Calculated properties

- LiCuF5 (C2/c): HSE06 hybrid DFT calculated direct band gap 2.32 eV
- Ge<sub>2</sub>SiS<sub>4</sub> (P2<sub>1</sub>/c, no. 14): HSE06 hybrid DFT calculated direct band gap 3.13 eV, calculated E<sub>g</sub> (with SOC) 3.04 eV
- CsTlHgS2 (P2/c): HSE06 hybrid DFT calculated direct band gap 2.00 eV, calculated E<sub>g</sub> (with SOC) 1.94 eV, calculated direct gap E<sub>g</sub>,dir with spin-orbit coupling included 1.94 eV
- Ca5MnS6 (C2/m): HSE06 hybrid DFT calculated direct band gap 3.46 eV
- CeUO<sub>5</sub> (C2/c, no. 15): HSE06 hybrid DFT calculated direct band gap 3.34 eV, calculated E<sub>g</sub> (with SOC) 2.83 eV, calculated direct gap E<sub>g</sub>,dir with spin-orbit coupling included 3.01 eV
- YMnInTe3 (Cmcm): r2SCAN+rVV10 calculated direct band gap 1.19 eV, calculated E<sub>g</sub> (with SOC) 1.02 eV
- BaV<sub>2</sub>O<sub>6</sub> (C222, no. 21): HSE06 hybrid DFT calculated direct band gap 4.40 eV, calculated E<sub>g</sub> (with SOC) 4.34 eV
- Mg<sub>3</sub>WO<sub>6</sub> (Pa-3, no. 205): HSE06 hybrid DFT calculated direct band gap 5.19 eV, calculated E<sub>g</sub> (with SOC) 5.06 eV, calculated direct gap E<sub>g</sub>,dir with spin-orbit coupling included 5.09 eV